formula, space group, method, result
triclinic C9H9NO2S, P-1, r²SCAN+rVV10, electron effective mass at 4° from the a axis 2.0 mₑ; effective mass of electrons at an angle of 2° to the crystallographic c axis 13 mₑ
trigonal BaPtSbO6, P312, r2SCAN, number of 5p electrons per antimony atom in filled states 1.0; DOS-weighted average of E − EF over occupied Sb 5p states -4.97 eV; number of 2p electrons per oxygen atom in filled states 5.0; DOS-weighted average of E − EF over occupied O 2p states -3.08 eV
orthorhombic ordered CsNa0.5Li0.5Te, Ibam, r²SCAN+rVV10, "conduction-band density-of-states effective mass 0.76 mₑ; effective density of states in the conduction band at room temperature 1.6e+19 per cm³; energy of the next conduction band above the lowest one 0.05 eV; mh 1.4 mₑ; m*_DOS,h 2.2 mₑ; hole effective density of states (Nv) at room temperature 8e+19 per cm³"
rhombohedral Cs2ScPu3O12, R-3m, r2SCAN, hole effective mass in the ab plane 9.9 mₑ; mh* along c 29 mₑ